Calculated properties

Within DD-PBE0 on HSE06 geometries, a beryllium-for-aluminum substitution complexed with a scandium-for-aluminum substitution (Be_Al–Sc_Al) in AlN (charge +1, spin 1, about C1 symmetry, nucleus: Al with 4 N at 1.87 to 1.89 Å, 1.89 Å from the atom with the most spin) (remark: the isotropic part lacks core polarization) is found to have a ²⁷Al isotropic hyperfine coupling constant of -13.6 MHz and a ²⁷Al anisotropic hyperfine constant b (A∥ = a + 2b) of 0.54 MHz.
Within DD-PBE0 on HSE06 geometries, an iridium-for-aluminum substitution (Ir_Al) in alpha-Al₂O₃ in R3̄c (charge +1, spin 1/2, about C3 symmetry, nucleus: Al with 6 O at 1.83 to 2.01 Å, 2.85 Å from the atom with the most spin, mean of 3 alike) (remark: the isotropic part lacks core polarization) is found to have a ²⁷Al isotropic hyperfine coupling constant of 5.41 MHz and a ²⁷Al anisotropic hyperfine constant b (A∥ = a + 2b) of 0.89 MHz.
An aluminum-for-lanthanum substitution complexed with a fluorine-for-oxygen substitution (Al_La–F_O) in hexagonal La₂O₃ in P3̄m1 (charge 0, spin 1/2, on the O site with 6 La at a mean 2.73 Å, about C1 symmetry, nucleus: Al with 4 O at 1.79 to 1.81 Å, part of the defect, 3.95 Å from the atom with the most spin) was studied in hybrid DFT (HSE06) (remark: the cell is far too small for this state; the isotropic part lacks core polarization), where its ²⁷Al isotropic hyperfine coupling constant equals 15.3 MHz and its ²⁷Al anisotropic hyperfine constant b (A∥ = a + 2b) equals 0.36 MHz.
Within DD-PBE0 on HSE06 geometries, an aluminum-for-silicon substitution complexed with a beryllium-for-silicon substitution (Al_Si–Be_Si) in 4H-SiC (4H polytype, charge -1, spin 1, on the hexagonal site of Si and the hexagonal site of Si, about C1 symmetry, nucleus: Al with 4 C at 1.96 to 2.01 Å, part of the defect, 3.63 Å from the atom with the most spin) (remark: the ground state is unsure; rough, as it's sensitive to the k-mesh; the isotropic part lacks core polarization) is found to have a ²⁷Al isotropic hyperfine coupling constant of -9.66 MHz and a ²⁷Al anisotropic hyperfine constant b (A∥ = a + 2b) of 4.59 MHz.
An aluminum-for-hafnium substitution complexed with a scandium-for-hafnium substitution (Al_Hf–Sc_Hf) in baddeleyite-type HfO₂ (charge -1, spin 1/2, about C1 symmetry, nucleus: Al with 6 O at 1.84 to 2.18 Å, part of the defect, 1.87 Å from the atom with the most spin) was studied in r2SCAN on HSE06 geometries (remark: this charge is never the stable one; the isotropic part lacks core polarization), where its ²⁷Al isotropic hyperfine coupling constant equals -15.4 MHz and its ²⁷Al anisotropic hyperfine constant b (A∥ = a + 2b) equals 0.83 MHz.
Al on Ge's site next to Al on Ge's site in rutile GeO2 in P42/mnm (charge -1, spin 1/2, about Cs symmetry, nucleus: Al with 6 O at 1.84 to 2.01 Å, part of the defect, 2.01 Å from the atom with the most spin) was studied in r2SCAN on HSE06 geometries (remark: the isotropic part lacks core polarization), where its ²⁷Al isotropic hyperfine coupling constant equals -12.2 MHz and its ²⁷Al anisotropic hyperfine constant b (A∥ = a + 2b) equals 0.53 MHz.